[DD-PBE0 on HSE06 geometries] monoclinic hafnium oxide, Ca(Hf) center, charge -1, spin 1/2, about C1 symmetry, nucleus: Ca with 7 O at 2.20 to 2.41 Å, part of the defect, 2.28 Å from the atom with the most spin (remark: this charge is never the stable one; the isotropic part lacks core polarization): isotropic hyperfine coupling constant a_iso of ⁴³Ca = 2.01 MHz, anisotropic ⁴³Ca hyperfine constant b (A∥ = a + 2b) = -0.28 MHz
[rev-vdW-DF2] elementary step Al(C2H5)I* → Al(C2H5)* + I* on the Al/Cu-terminated η2-CuAl(001) surface, with cell axes ordered b < c < a (remark: this method missed its lab check; the saddle has no imaginary mode on a rigid slab): forward barrier E_a,fwd, referenced to the adsorbed reactant = 0.22 eV